| compound | symmetry | system | theory | result |
|---|---|---|---|---|
| Sr3Mg2In9 | Immm | (112) surface | r2SCAN meta-GGA | specific surface energy 0.66 J/m^2 |
| AgTe5 | Cmcm | - | optB86b-vdW | crystallographic density Dx 6.97 g/cm³; formation energy ΔEcp relative to the most competing phases 7 meV atom⁻¹; DOS(EF) 0.58 per eV per atom |